Simulation summary

## wurtzite ZnO(10-10) fluorinated to 11.9 F/nm², surface F atom (bonded to Zn, and to Ta of the adsorbate; 1.0 Å below the adsorbate-free surface's top heavy atom) beside reacted TaCl5 (split into Cl4Ta (on F, O and Zn) and Cl (on Zn)), coverage 0.75 per nm²
r2SCAN+rVV10 results
remark: the surface is metastable, as it has a lower form; other products may be lower
bond length F-Zn: 2.08 Å
bond length F-Ta (to the adsorbate): 1.96 Å